DFT results

monoclinic gadolinium yttrium oxide GdYO4 in C2/m, C2/m site ordering, fraction of unlike pairs = 64%
functional: DFT (r2SCAN)
hole mass (harmonic mean over directions): 1.591 m_e
largest spin moment on one atom: 6.748 μB

SrGeS3 in Pm-3m
functional: DFT (LDA)
density of states within about 0.2 eV of the Fermi level: 0.447 states/eV per atom
shear modulus (Hill average): 34.44 GPa
Young's modulus (Hill average): 89.50 GPa
elastic constant C11: 141.3 GPa
elastic constant C12: 40.84 GPa
elastic constant C44: 26.63 GPa

tetragonal scandium gallium nitride Sc5GaN6 in P4/mmm, constrained to the Sc5InN6 lattice
functional: DFT (r2SCAN)
calculated band gap: 0.6 eV

Pt2AuCu2Pd3 in C2/m
functional: DFT (r2SCAN)
density of states within about 0.2 eV of the Fermi level: 0.784 states/eV per atom

trigonal strontium copper hydride Sr2CuH6 in P-3m1
functional: SevenNet-0 (machine-learned potential)
lowest optical phonon at the zone centre (negative if imaginary): 102.5 cm⁻¹

orthorhombic Co3CuPtNi3 intermetallic in Fmmm
functional: DFT (r2SCAN)
net moment: 1.0 μB per atom

cubic Ag3PO4, +1.5% (001) biaxial strain
functional: hybrid DFT (HSE06)
calculated band gap: 1.8 eV

Cu3PSe4 in Pmn21
functional: DFT (LDA)
remark: doubtful: it includes the strain energy of another functional's geometry
energy of formation: -0.1 eV per atom

tetragonal Rb2SnClBr5 in I4mm
functional: hybrid DFT (HSE06)
mean electron mass: 0.41 electron masses

trigonal In3AlP3As in P3m1, -2.25% biaxial strain in (0001), no Poisson relaxation
functional: DD-r²SCANH
calculated band gap: 1.6 eV

trigonal HfPt2S2Se4 in P3m1, -0.8% (0001) biaxial strain
functional: sX-LDA
calculated band gap: 0.4 eV

orthorhombic Fe3CoPtNi7 intermetallic in Pmmm
functional: DFT (r2SCAN)
energy of formation: -0.2 eV per atom

orthorhombic CrCu3Al2 intermetallic in Cmmm
functional: PBEsol+DMFT
largest lasting moment of a d shell in the paramagnet: 3.716 μB
largest instantaneous moment of a d shell: 3.897 μB

tetragonal barium copper oxide BaCu2O2 in I4_1/amd, -1.5% (110) biaxial strain
functional: HSEsol
calculated band gap: 2.5 eV

tetragonal iron germanide Fe7Ge in I4/mmm
functional: MS0
remark: doubtful: it includes the strain energy of another functional's geometry
energy of formation: 0.0 eV per atom

trigonal GeSi5 in P3m1, +1.2% strain applied along the [11-20] axis
functional: DFT (LDA)
remark: doubtful: the gap is so narrow that the bands may be crossed or inverted
calculated smallest direct gap: 0.716 eV